HSE06 hybrid DFT predicts that S substituting for O (SO) in baddeleyite-type HfO₂ (3-fold Hf-coordinated O site, mean distance 2.08 Å, total magnetic moment 0 μB for q = +6 and 1 μB for q = +5, metastable configuration for q = +5) (remark: it has rearranged away from the named sites; the same atoms are lower as another defect; one charge is never the lowest (negative U); an unsure charge correction; the carrier changes its orbital on the way; the host also self-traps holes; such barriers missed their lab check, and real ones can be far lower) has a classical hole-capture energy barrier from the crossing of the configuration-coordinate curves, initial charge +5 of 0.00 eV and a Marcus barrier height for hole trapping at the defect with charge +5 of 0.06 eV.